DFT results

1. AlGa6PAs6 (R3m), neutral Cu interstitial defect, supercell size: 42 atoms, reference: pure elements: DFT (PBEsol) formation energy 1.75 eV